Computed values

compound, symmetry, functional, remark, result
Sc8FeAg2, C2/m, DFT-r2SCAN, -, states at the Fermi level per eV per atom of its element (Sc 3d) 0.41; states at the Fermi level per eV per atom of its element (Fe 3d) 0.20; states at the Fermi level per eV per atom of its element (Ag 4d) 0.030
Al(SH)S, "Pm, no. 6", r²SCAN+rVV10, -, hole mass (at 19° from [10−1]) 1.0 m_e; hole mass (at 20° from [101]) 1.3 m_e; hole mass (along b) 3.3 m_e
KEuCuH4, "P2_1/m, no. 11", DFT-r2SCAN, -, mean electron effective mass 0.72 electron masses
Ca2Pd6P, C2/m, DFT-r2SCAN, -, elastic constant (C44) 22.7 GPa; elastic constant (C55) 37.6 GPa; elastic constant (C66) 33.1 GPa; elastic constant (C15) 3.4 GPa; elastic constant (C25) 1.5 GPa; elastic constant (C35) 1.9 GPa
PdTeO3, C2/m, r²SCAN+rVV10, -, formation energy -0.8 eV per atom
Ca3CuIn3Sn2, "P-62m, no. 189", DFT-r2SCAN, -, colour CIELAB (L*) 82; colour CIELAB (a*) 2; colour CIELAB (b*) 5; colour CIELAB (C*) 5
YZr2Rh, "Immm, no. 71", DFT-r2SCAN, -, formation energy -0.4 eV per atom
ScNi4Al8, "I4/mmm, no. 139", DFT-r2SCAN, -, mean Bader basin volume (Sc) 11.5 Å³; mean Bader basin volume (Ni) 21.3 Å³; mean Bader basin volume (Al) 10.3 Å³
MgFeV(P2O7)2, "P1, no. 1", DFT-HSE06, -, theoretical least direct gap 3.00 eV
TaPd6Au, "P4/mmm, no. 123", DFT-r2SCAN, -, states at the Fermi level 0.46 per eV per atom
LaCoC2, "Amm2, no. 38", DFT-r2SCAN, -, unscreened plasma energy of free electrons 1.54 eV; least unscreened plasma energy over polarisations 1.45 eV; lowest plasmon 13.45 eV; sunlight absorbed by an opaque piece 55 %; daylight through a 10 nm film 30 %; width of hyperbolic range 0.00 eV
CaLaPd2Al4, Amm2, DFT-r2SCAN, "metallic, and in good metals electrons carry most of the heat", bulk over shear modulus 2.05; longitudinal sound speed 4.81 km/s; transverse sound speed 2.61 km/s; mean sound speed 2.92 km/s; Debye temperature 315 K; minimum lattice thermal conductivity 0.74 W/(m K)